First-principles data

aminated monoclinic HfO2(001), with 3.8 bridging NH2 and 3.8 bridging OH per nm², after adsorbing 7.6 HCl per nm², 1.05 nm² cell / rev-vdW-DF2//r2SCAN+rVV10 (remark: a rebuilt layer, which a real surface needn't reach; the starting surface has a lower form) / vacuum level shift relative to the unmodified surface, referenced to the electrostatic potential deep in the slab 0.47 eV